Calculated properties

## CaY₂GeO₆ (R-3)
PBEsol+U results
computed smallest direct gap: 4.653 eV

## YBS₃ (C2/m), (001) biaxial strain, ε = +2.25%
r2SCAN meta-GGA results
computed smallest direct gap: 1.949 eV

## NaIrS₂ (R-3m)
DFT-LDA results
formation energy: -0.87 eV/atom

## Cs2TlTaSe4 (I-42m)
MACE-MPA-0+D3(BJ) (machine-learned potential) results
volume: 35.2 Å³/atom

## ZrNi₂Si₂ (I4/mmm), uniaxial strain ∥ [001]: -0.75%
BLYP results
density of states within about 0.2 eV of the Fermi level: 0.573 states/eV per atom
energy relative to the unstrained cell: 0.432 meV/atom
uniaxial stress, positive in tension: -1.150 GPa

## CsOsF6 (R-3), -3% uniaxial strain along [1-100]
vdW-DF-cx results
net magnetic moment: 0.38 μB/atom

## Mg₃MoO₆ (R3)
DFT (PBEsol) results
remark: without LO-TO splitting
highest zone-center phonon frequency: 775 cm-1

## Hg₂At₃Br (Cm)
r2SCAN+D3(BJ) results
mean distance from At to its nearest neighbour: 2.745 Å
mean distance from Br to its nearest neighbour: 2.520 Å

## CaLaAu4 (Imm2)
rMS-RPBEl results
volume: 23.2 Å³/atom

## Ca₂LaCu (P4mm)
DFT (PBEsol) results
bulk modulus: 27 GPa

## TiGaAs (P4/nmm)
DFT (PBEsol) results
bulk modulus: 114 GPa

## ordered NbZr₀.₅Ti₀.₅S₂Se₂ (C2/m)
optB88-vdW results
formation energy: -1.24 eV/atom

## AuGaSn (F-43m)
DFT (PBEsol) results
elastic Debye temperature: 139.6 K

## MoAl (P63/mmc)
DFT (PBEsol) results
volume: 15.2 Å³/atom

## Cs₂SrZn₂S₄ (C2/m)
DFT (PBEsol) results
remark: without LO-TO splitting
highest zone-center phonon frequency: 315 cm-1

## NaY₂AgSe₄ (P2/m), at a pressure of 3 GPa
HSE06 hybrid DFT results
computed smallest direct gap: 2.780 eV